SrRuP2O8 (C2/m)
functional: LDA
calculated energy separation between the highest filled and lowest empty states: 0.000 eV

PbCdSn2Se4 (Pmmm), neutral Pb-on-Se antisite (next to 2 Cd and 4 Sn), 32-atom cell
functional: BEEF-vdW
calculated energy separation between the highest filled and lowest empty states: 0.000 eV

SnSb2Te4 (R-3m), Ta substituting for Sn, 1 in 4
functional: rVV10
calculated energy separation between the highest filled and lowest empty states: 0.000 eV

Cd7 Se3 Te4 (#1), Sb_Te (site 2 of 4), 1 in every 8 substituted
functional: GGA-PBEsol
calculated energy separation between the highest filled and lowest empty states: 0.000 eV

In6GaP3As4 (R3m), Ge substituting for In (site 3 of 6), 16.7% Ge
functional: HSE
calculated energy separation between the highest filled and lowest empty states: 0.000 eV

Fe2 O5 Ti1 (#15), vanadium on the Ti site, 1 in every 4 substituted
functional: GGA-PBEsol
calculated energy separation between the highest filled and lowest empty states: 0.035 eV

As2 Ge1 Te4 (#166)
functional: GGA-PBEsol
calculated energy separation between the highest filled and lowest empty states: 0.072 eV

Cu1 F5 Hg1 (#12), Cd_Hg, 1 in every 4 substituted
functional: SCAN0
calculated energy separation between the highest filled and lowest empty states: 3.498 eV
total spin magnetic moment of the cell: 0.000 μB
largest local magnetic moment (spin contribution): 1.330 μB

Cd1 Hg5 S1 Te5 (#8), neutral Hᵢ, supercell size: 36 atoms
functional: HSE
calculated energy separation between the highest filled and lowest empty states: 0.000 eV

Cd6SSeTe4 (P3m1), Sb substituting for Te (site 3 of 4), 1 in 12
functional: DD-RSH-CAM
calculated energy separation between the highest filled and lowest empty states: 0.000 eV

Au1 Ba1 La1 Te3 (#11), neutral Ba_La, supercell size: 24 atoms
functional: PBEsol+D3
calculated energy separation between the highest filled and lowest empty states: 0.000 eV

half-Heusler NbIrGe, neutral V_Nb, supercell size: 24 atoms
functional: r²SCAN
calculated energy separation between the highest filled and lowest empty states: 0.000 eV